Simulation summary

[GGA-PBEsol] pyrite-type SnO2: cell parameter a = 5.113 Å, mass density = 7.488 g/cm³, average nearest-neighbor distance = 2.088 Å, minimum nearest-neighbour distance = 2.088 Å [experimental value: SnO2 (cassiterite, P42/mnm): density = 6.9 g/cm³ (specific gravity)]
[GGA-PBE] Hf3NbO8 in I-42m: cell parameter a = 5.094 Å, c-axis lattice parameter = 10.47 Å
[GGA-PBEsol] shandite Ni3Pb2S2, tin-for-lead substitution (site 2 of 2), -1.5% biaxial strain in the (0001) plane, 1/8 doping: cell parameter a = 5.467 Å, c-axis lattice parameter = 13.57 Å, average of the 6 shortest interatomic distances from the doping site = 2.653 Å, relative change in volume per atom = -0.981 %
[GGA-PBEsol] ordered Sn0.5Ge0.5 in Pmma: cell parameter a = 4.295 Å, unit-cell edge length b = 4.330 Å, c-axis lattice parameter = 6.156 Å, mass density = 5.552 g/cm³, average nearest-neighbor distance = 2.590 Å, minimum interatomic distance excluding H atoms = 2.534 Å
[r²SCAN+D3(BJ)] HfZrSe2Te2 in P3m1: cell parameter a = 3.876 Å, c-axis lattice parameter = 12.99 Å
[GGA-PBEsol] TiSi2O6 in C222, Ta substituting for Ti, 1 in 4: cell parameter a = 5.049 Å, unit-cell edge length b = 9.546 Å, c-axis lattice parameter = 5.905 Å, average of the 4 shortest interatomic distances from the doping site = 1.897 Å, relative change in volume per atom = 0.800 %
[GGA-PBE] Cs2HfI6 in Fm-3m: cell parameter a = 12.00 Å [experimental value: a = 11.609 Å (K2PtCl6 type)]
[PBE+D3(BJ)] Hg2SiO4 in Fddd, aluminum-for-silicon substitution, on 1 of 4 sublattice sites: cell parameter a = 6.495 Å, unit-cell edge length b = 10.69 Å, c-axis lattice parameter = 11.52 Å, average of the 4 shortest interatomic distances from the doping site = 1.780 Å, relative change in volume per atom = -0.891 %
[GGA-PBE] Ge5Si9 in R3m: cell parameter a = 3.935 Å, c-axis lattice parameter = 67.42 Å
[PBE+D3(BJ)] BiSbTe3 in R3m: cell parameter a = 4.330 Å, c-axis lattice parameter = 30.07 Å, mass density = 7.280 g/cm³, average nearest-neighbor distance = 3.063 Å, mean layer spacing = 10.02 Å
[GGA-PBEsol] In5AlP4As2 in Cm, nitrogen-for-phosphorus substitution (site 2 of 3), on 1 of 12 sublattice sites: cell parameter a = 7.122 Å, unit-cell edge length b = 12.38 Å, c-axis lattice parameter = 7.098 Å, average of the 4 shortest interatomic distances from the doping site = 2.180 Å, relative change in volume per atom = -2.893 %
[GGA-PBEsol] Cs2WCl6, (110)-oriented film, film thickness ~7 Å: cell parameter a = 7.158 Å, unit-cell edge length b = 10.12 Å, average nearest-neighbor distance = 2.608 Å, separation of the outermost nuclei along the surface normal = 6.721 Å
[GGA-PBE] ScBiO2Te in I4mm, lead-for-bismuth substitution, on 1 of 5 sublattice sites: cell parameter a = 3.855 Å, c-axis lattice parameter = 12.80 Å, average of the 4 shortest interatomic distances from the doping site = 2.490 Å, relative change in volume per atom = 1.919 %
[DFT-LDA] Hf3ZrN4 in Imm2, Bi substituting for Hf (site 2 of 2), 6.67% Bi: cell parameter a = 3.132 Å, unit-cell edge length b = 10.81 Å, c-axis lattice parameter = 5.423 Å, average of the 6 shortest interatomic distances from the doping site = 2.431 Å, relative change in volume per atom = 2.024 %
[GGA-PBEsol] ScTaB2 in Pmn21: cell parameter a = 3.133 Å, unit-cell edge length b = 6.423 Å, c-axis lattice parameter = 4.702 Å, mass density = 8.686 g/cm³, average nearest-neighbor distance = 2.139 Å, minimum nearest-neighbour distance = 1.852 Å
[GGA-PBEsol] Ta3Mo2CrN6 in P3m1, O substituting for N (site 6 of 6), 16.7% O: cell parameter a = 2.836 Å, c-axis lattice parameter = 17.18 Å, average of the 6 shortest interatomic distances from the doping site = 2.277 Å, relative change in volume per atom = 0.498 %
[r²SCAN] ordered MgS0.375Se0.625 in R3m, arsenic-for-sulfur substitution (site 3 of 3), with 11.1% arsenic: cell parameter a = 4.141 Å, c-axis lattice parameter = 80.74 Å, average of the 4 shortest interatomic distances from the doping site = 2.621 Å, relative change in volume per atom = 0.827 %
[GGA-PBE] HfZr2TiSi8 in Cm: cell parameter a = 7.328 Å, unit-cell edge length b = 7.301 Å, c-axis lattice parameter = 7.467 Å
[GGA-PBE] Cd4SSe2Te in P3m1: cell parameter a = 4.413 Å, c-axis lattice parameter = 14.42 Å
[GGA-PBEsol] ordered Ge0.5Si0.5O2 in I41md: cell parameter a = 6.098 Å, c-axis lattice parameter = 5.569 Å
[GGA-PBE] ordered Ga0.875Al0.125As in Cm, germanium-for-arsenic substitution (site 6 of 6), with 12.5% germanium: cell parameter a = 14.08 Å, unit-cell edge length b = 8.154 Å, c-axis lattice parameter = 7.096 Å, average of the 4 shortest interatomic distances from the doping site = 2.476 Å, relative change in volume per atom = 0.421 %
[rev-vdW-DF2] Mo4SSe4Te3 in P3m1, tantalum-for-molybdenum substitution (site 1 of 4), on 1 of 12 sublattice sites: cell parameter a = 3.383 Å, average of the 6 shortest interatomic distances from the doping site = 2.671 Å, relative change in volume per atom = 0.510 %
[GGA-PBE] Y2ScInN4 in I-4m2, carbon-for-nitrogen substitution (next to 1 In, 2 Sc and 3 Y), on 1 of 16 sublattice sites: cell parameter a = 4.812 Å, c-axis lattice parameter = 9.453 Å, average of the 6 shortest interatomic distances from the doping site = 2.403 Å, relative change in volume per atom = 0.679 %
[GGA-PBE] ordered ZnS0.8Se0.2 in Cm, gold-for-zinc substitution (site 3 of 5), on 1 of 15 sublattice sites: cell parameter a = 6.739 Å, unit-cell edge length b = 3.891 Å, c-axis lattice parameter = 16.16 Å, average of the 4 shortest interatomic distances from the doping site = 2.509 Å, relative change in volume per atom = 0.867 %